Simulation summary

At the r2SCAN+SOC level, ZrNb₃C₃ (R3m, no. 160) shows a density of states within about 0.4 eV of the Fermi level of 0.520 states/eV per atom.
At the rVV10 level, a neutral Ta monovacancy (VTa) in TaNb₂WS₈ (P6̄m2, no. 187) (48 atoms per supercell) shows a density of states within about 0.4 eV of the Fermi level of 0.526 states/eV per atom.
According to r2SCAN, a neutral B monovacancy (VB) (8-fold site) in Ti₃AlB₄ (Pmmm, no. 47) (32 atoms per supercell) has a density of states within about 0.4 eV of the Fermi level of 0.379 states/eV per atom.
At the HSE06 level, Pd5Se (P-1) shows a density of states within about 0.4 eV of the Fermi level of 0.493 states/eV per atom.
At the LDA level, a neutral Sc monovacancy (VSc) (next to 3 Ga and 4 Si) in Sc₄Ga₃Si (Pmm2, no. 25) (32 atoms per supercell) shows a density of states within about 0.4 eV of the Fermi level of 0.755 states/eV per atom.
According to r2SCAN, a neutral Al monovacancy (VAl) in NbPd₅Al (P4/mmm, no. 123) (28 atoms per supercell) has a density of states within about 0.4 eV of the Fermi level of 0.238 states/eV per atom.
At the HSE06 level, La₄SbTe₇ (P4̄m2, no. 115) (remark: doubtful) shows a density of states within about 0.4 eV of the Fermi level of 0.151 states/eV per atom.
At the HSE06 level, W on the Nb site (WNb) (site 3 of 3) in Ti₂Nb₄N₃ (Cm, no. 8) (1 in every 12 substituted) shows a density of states within about 0.4 eV of the Fermi level of 0.287 states/eV per atom.
According to MS0, Sn on the Mg site (SnMg) (next to 3 Ag, 4 Au, 6 Mg and 1 Rh) in Mg₄RhAu₂Ag (R3̄m, no. 166) (1 in every 16 substituted) has a density of states within about 0.4 eV of the Fermi level of 0.299 states/eV per atom.
At the SOGGA11 level, a neutral vanadium monovacancy (v_V) (site 2 of 2) in V₂FeGa (Ama2, no. 40) (32 atoms per supercell) shows a density of states within about 0.4 eV of the Fermi level of 0.910 states/eV per atom.
According to AM05, Ge6SiC (P1) has a density of states within about 0.4 eV of the Fermi level of 0.108 states/eV per atom.
According to LDA, a neutral Fe monovacancy (v_Fe) in V₂Fe₃Ge (P6₃/mmc, no. 194) (36 atoms per supercell) (remark: doubtful) has a density of states within about 0.4 eV of the Fermi level of 1.211 states/eV per atom, a spin polarisation near the Fermi level of 4.71 %, a net spin moment of the cell of 24.53 μB and a largest spin moment on one atom of 1.801 μB.
At the r2SCAN+rVV10 level, Sb on the As site (SbAs) in HfTiAsP (P3̄m1, no. 164) (1 in every 8 substituted) shows a density of states within about 0.4 eV of the Fermi level of 0.330 states/eV per atom.
At the MGGAC level, Nb on the La site (NbLa) in anti-ThCr2Si2-type La₂BiO₂ (x_Nb = 10%) shows a density of states within about 0.4 eV of the Fermi level of 0.284 states/eV per atom.
According to LAK, Cd substituting for Pt in NbPt2 (Immm) (1 in 18) has a density of states within about 0.4 eV of the Fermi level of 0.506 states/eV per atom.
At the HSE06 level, Sr on the Lu site (SrLu) in Ba₂LuWO₆ (Fm3̄m, no. 225) (1 in every 4 substituted) shows a density of states within about 0.4 eV of the Fermi level of 0.208 states/eV per atom.
At the PBEsol level, a neutral N monovacancy (VN) in HfZr₂N (Cmc2₁, no. 36) (32 atoms per supercell) shows a density of states within about 0.4 eV of the Fermi level of 0.709 states/eV per atom.
According to HSE06, Ca₄Ir (I4₁/amd, no. 141) has a density of states within about 0.4 eV of the Fermi level of 0.483 states/eV per atom.
According to optPBE-vdW, a neutral Cu-on-Ga antisite defect (CuGa) in AuCu₅Ga₂ (I4/mmm, no. 139) (32 atoms per supercell) has a density of states within about 0.4 eV of the Fermi level of 0.302 states/eV per atom.
According to HISS, a neutral Pt monovacancy (VPt) (next to 6 Al and 3 U) in UPtAl (P6̄2m, no. 189) (27 atoms per supercell) has a density of states within about 0.4 eV of the Fermi level of 0.437 states/eV per atom, a spin polarisation near the Fermi level of 10.95 %, a net spin moment of the cell of 20.27 μB and a largest spin moment on one atom of 2.009 μB.
According to GFN1-xTB (tight binding), P on the Ge site (PGe) (site 4 of 4) in Si₅CGe₄ (P1, no. 1) (1 in every 12 substituted) (remark: doubtful: the cells may differ in a second way, such as a distortion that only some of them made, so their differences needn't come from the stated change) has a density of states within about 0.4 eV of the Fermi level of 0.130 states/eV per atom.
According to r2SCAN+SOC, Ge on the Sb site (GeSb) in Y₂SbTe (P4/mmm, no. 123) (1 in every 8 substituted) has a density of states within about 0.4 eV of the Fermi level of 0.335 states/eV per atom.
According to r2SCAN, a neutral Pt monovacancy (VPt) (site 3 of 5) in NbMnPt₁₄ (P4/mmm, no. 123) (32 atoms per supercell) has a density of states within about 0.4 eV of the Fermi level of 1.028 states/eV per atom, a spin polarisation near the Fermi level of 5.62 % and a largest spin moment on one atom of 4.177 μB.
At the HISS level, Mo substituting for Sc in LaSc2O4 (I41/amd) (1 in 8) shows a density of states within about 0.4 eV of the Fermi level of 0.002 states/eV per atom, a net spin moment of the cell of 1 μB and a largest spin moment on one atom of 1.165 μB.
According to TM, nickel aluminate (NiAl₂O₄) (I4₁/amd, no. 141) has a density of states within about 0.4 eV of the Fermi level of 0.424 states/eV per atom, a spin polarisation near the Fermi level of -100 % and a largest spin moment on one atom of 1.624 μB.
At the HISS level, Ti₄N₃ (Cmmm, no. 65) shows a density of states within about 0.4 eV of the Fermi level of 0.362 states/eV per atom.
According to vdW-DF2, a neutral Ga-on-Mg antisite defect (GaMg) (12-fold site) in ordered Mg₀.₇₅Zn₀.₂₅Ga (P1̄, no. 2) (32 atoms per supercell) has a density of states within about 0.4 eV of the Fermi level of 0.356 states/eV per atom.
According to HSE06, Ta3GeN (Cmcm) has a density of states within about 0.4 eV of the Fermi level of 0.329 states/eV per atom.
According to PBEsol, Cd on the In site (CdIn) in Zr₂InN (P6₃/mmc, no. 194) (1 in every 8 substituted) has a density of states within about 0.4 eV of the Fermi level of 0.398 states/eV per atom.
According to HSE06, a neutral C monovacancy (VC) (site 2 of 5) in Ti₃TaWC₅ (R3m, no. 160) (40 atoms per supercell) has a density of states within about 0.4 eV of the Fermi level of 0.224 states/eV per atom.
According to r2SCAN, Pt₅Cu₂Ga (Pbam, no. 55) has a density of states within about 0.4 eV of the Fermi level of 0.574 states/eV per atom.
According to r2SCAN+SOC, Ag substituting for Ti in TiAl2 (I41/amd) (1 in 8) has a density of states within about 0.4 eV of the Fermi level of 0.418 states/eV per atom.